Simulation summary

NiAl5(11-20) surface in P-3m1, 5.6-Å-thick slab by PBEsol => near-Fermi-level density of states (DOS, window half-width ≈ 0.2 eV) 0.449 states/eV per atom
TaW2Mo2 in R-3m by LDA => near-Fermi-level density of states (DOS, window half-width ≈ 0.2 eV) 0.437 states/eV per atom